{"formula": "trigonal CsK2ScP2O8", "sg": "#164", "case": "+2.4% uniaxial strain along [11-20]", "xc": "DFT-r2SCAN", "mean transverse strain [%]": -0.768}
{"formula": "trigonal RuCu3Ni2", "sg": "#156", "xc": "LAK", "net magnetic moment [μB per atom]": 0.45}
{"formula": "Rb2PdF5", "sg": "P4/mmm", "xc": "DFT-PBEsol", "remark": "without LO-TO splitting", "highest zone-center phonon frequency [cm⁻¹]": 535}
{"formula": "cubic perovskite calcium titanium trioxide", "xc": "DFT-r2SCAN", "lowest optical phonon at the zone centre (negative if imaginary) [cm⁻¹]": -130.0}